DFT results

rev-vdW-DF2 gives SiFI₃* → SiFI₂* + I* on the Si-terminated NiSi₂(111) surface (remark: the saddle is mainly another motion than the bond's breaking) a d(Si–I) at the transition state for the bond being cleaved of 2.49 Å, an absolute value of the transition-state imaginary frequency, frozen slab of 92 cm⁻¹, a net QTAIM charge on the adsorbate in the transition state of -0.10 e and an E_ZPE(TS) − E_ZPE(IS) of -0.02 eV. rev-vdW-DF2 predicts that SiI₂CH₃* → SiICH₃* + I* on the Si-terminated Mo₃Si(110) surface has a d(Si–I) at the transition state for the bond being cleaved of 3.33 Å, an absolute value of the transition-state imaginary frequency, frozen slab of 86 cm⁻¹, a net QTAIM charge on the adsorbate in the transition state of -0.35 e and an E_ZPE(TS) − E_ZPE(IS) of -0.02 eV. rev-vdW-DF2 gives I transfer from adsorbed SiIOC(CH₃)(CHC(CH₃)(O)) to the Si-terminated (011) surface of MnP-type RhSi (lattice constants b < a < c) to form SiOC(CH₃)(CHC(CH₃)(O))* and I* a d(Si–I) at the transition state for the bond being cleaved of 5.03 Å, an absolute value of the transition-state imaginary frequency, frozen slab of 30 cm⁻¹, a net QTAIM charge on the adsorbate in the transition state of -0.93 e and an E_ZPE(TS) − E_ZPE(IS) of -0.02 eV. rev-vdW-DF2 gives SiI₃* → SiI₂* + I* on the Si-terminated TaSi₂(10-12) surface a d(Si–I) at the transition state for the bond being cleaved of 3.24 Å, an absolute value of the transition-state imaginary frequency, frozen slab of 51 cm⁻¹, a net QTAIM charge on the adsorbate in the transition state of -0.52 e and an E_ZPE(TS) − E_ZPE(IS) of -0.01 eV. rev-vdW-DF2 predicts that the reaction SiClI3* → SiClI2* + I* on Ni/Si-terminated NiSi(111) (remark: the saddle is mainly another motion than the bond's breaking) has a d(Si–I) at the transition state for the bond being cleaved of 2.50 Å, an absolute value of the transition-state imaginary frequency, frozen slab of 36 cm⁻¹, a net QTAIM charge on the adsorbate in the transition state of -0.28 e and an E_ZPE(TS) − E_ZPE(IS) of -0.03 eV. rev-vdW-DF2 predicts that I atom transfer from adsorbed SiClI₃ to the Si-terminated C54-TiSi₂(111) surface, leaving SiClI₂* has a d(Si–I) at the transition state for the bond being cleaved of 2.63 Å, an absolute value of the transition-state imaginary frequency, frozen slab of 22 cm⁻¹, a net QTAIM charge on the adsorbate in the transition state of -0.26 e and an E_ZPE(TS) − E_ZPE(IS) of -0.02 eV. rev-vdW-DF2 gives dissociation of adsorbed SiI₃N(CH₃)₂ into SiI₂N(CH₃)₂* and I* on Si-terminated t-MoSi₂(112) (tetragonal) a d(Si–I) at the transition state for the bond being cleaved of 2.86 Å, an absolute value of the transition-state imaginary frequency, frozen slab of 52 cm⁻¹, a net QTAIM charge on the adsorbate in the transition state of -0.60 e and an E_ZPE(TS) − E_ZPE(IS) of -0.03 eV.